{"compound": "α-cristobalite SiO2(101) surface with 4.9 single silanol groups per nm²", "system": "band of the Zn-C stretch of CH2 bonded to C and Zn (mixed with the bend of OH bonded to Hf and Si; one mode per cell) at the reacting site after the step Hf-O-H* + ZnEt2 → Hf-O-ZnEt* + C2H6 (earlier: HfCl4 binds at O-H and loses Cl as HCl, then H2O replaces the grafted group's Cl with OH, releasing HCl (three times)), 1.6 nm² per periodic cell", "method": "r2SCAN+rVV10", "remark": "the product may have lower forms; less sure, as it couples to atoms that were held", "proportion of the band due to the named motion [%]": 32}
{"compound": "uncovered (0001) face of ruthenium", "system": "band of the twist of CH2 bonded to C and three Ru (mixed with the rock of CH3 bonded to C; one mode per cell) at the reacting site before the step Et* → CH2=CH2* + H* (earlier: Et is adsorbed alone), 1.0 nm² per periodic cell", "method": "r2SCAN+rVV10", "proportion of the band due to the named motion [%]": 75}
{"compound": "Si(100)-(2×1), with one OH and one H on each dimer, and every OH on the same side of the row", "system": "band of the symmetric Hf-Cl stretch of Cl bonded to Hf (mixed with the motion of the slab's own bonds; one mode per cell) at the reacting site after the step O-H* + O-HfCl3* → (O)2HfCl2* + HCl (earlier: HfCl4 binds at O-H and loses Cl as HCl), 1.2 nm² cell", "method": "r2SCAN+rVV10", "remark": "the product may have lower forms; less sure, as it couples to atoms that were held", "proportion of the band due to the named motion [%]": 74}
{"compound": "uncovered (110) face of molybdenum", "system": "band of the skeletal bend at C bonded to O and W (mixed with the skeletal bend at W bonded to five C and four Mo; skeletal bend at C bonded to three Mo, O and W; 3 modes per cell) at the reacting site after the step W(CO)6 → W(CO)5* + CO*, 1.1 nm² per periodic cell", "method": "r2SCAN+rVV10", "remark": "the product may have lower forms", "proportion of the band due to the named motion [%]": 23}
{"compound": "β-Si3N4(0001) with 6.0 NH2/nm² and 6.0 NH/nm²", "system": "band of the antisymmetric deformation of CH3 bonded to N (mixed with the antisymmetric deformation of CH3 bonded to C; 2 modes per cell) at the reacting site after the step N-Hf(NH2)(NEtMe)2* + NH3 → N-Hf(NH2)2(NEtMe)* + HNEtMe (earlier: Hf(NEtMe)4 binds at N-H and loses NEtMe as HNEtMe, then NH3 replaces the grafted group's NEtMe with NH2, releasing HNEtMe), 1.5 nm² per periodic cell", "method": "r2SCAN+rVV10", "remark": "the product may have lower forms", "proportion of the band due to the named motion [%]": 74}
{"compound": "aminated monoclinic HfO2(001), with 3.8 bridging NH2 and 3.8 bridging OH per nm²", "system": "band of the twist of NH2 bonded to two Hf (mixed with the wag of NH2 bonded to two Hf; one mode per cell) at the reacting site before the step N-H* + SiMe3(NMe2) → N-SiMe3* + HNMe2, 1.1 nm² cell", "method": "r2SCAN+rVV10", "remark": "less sure, as it couples to atoms that were held", "proportion of the band due to the named motion [%]": 69}
{"compound": "amorphous InGaZnO4 with 6.9 OH/nm²", "system": "band of the umbrella of SiH3 bonded to O (mixed with the antisymmetric deformation of SiH3 bonded to O; one mode per cell) at the reacting site before the step O-H* + O-SiH3* → (O)2SiH2* + H2 (earlier: SiH3(NiPr2) binds at O-H and loses NiPr2 as HNiPr2), 1.2 nm² per periodic cell", "method": "r2SCAN+rVV10", "remark": "one small patch, and a learned potential made the glass", "proportion of the band due to the named motion [%]": 68}
{"compound": "bare Al(111)", "system": "band of the rock of CH3 bonded to Si (mixed with the antisymmetric Si-C stretch of CH3 bonded to Si; the 2nd highest in wavenumber of 3 such; 2 modes per cell) at the reacting site before the step SiMe3* → SiMe2* + Me* (earlier: SiMe3(NMe2) dissociates at its bond to NMe2), 1.1 nm² cell", "method": "r2SCAN+rVV10", "proportion of the band due to the named motion [%]": 68}
{"compound": "hydroxylated α-Al2O3(0001) surface with 15.3 bridging OH groups per nm²", "system": "band of the Al-O stretch of OH bonded to two Al and Hf (one mode per cell) at the reacting site before the step O-H* + O-Hf(OH)3* → (O)2Hf(OH)2* + H2O (earlier: HfCl4 binds at O-H and loses Cl as HCl, then H2O replaces the grafted group's Cl with OH, releasing HCl (three times)), 1.4 nm² per periodic cell", "method": "r2SCAN+rVV10", "remark": "less sure, as it couples to atoms that were held", "proportion of the band due to the named motion [%]": 67}